Computed values

- rocksalt PbSe (Fm-3m), neutral Se monovacancy (V(Se)), 32-atom cell: r2SCAN (remark: doubtful: the moment doesn't fit the electron count, so bands are partly filled on this k-mesh) theoretical maximum gap around the Fermi energy 0.210 eV, theoretical energy gap between occupied and unoccupied states 0.000 eV; vs experiment: undoped PbSe (halite, Fm-3m): band gap = 0.26 eV (298 K)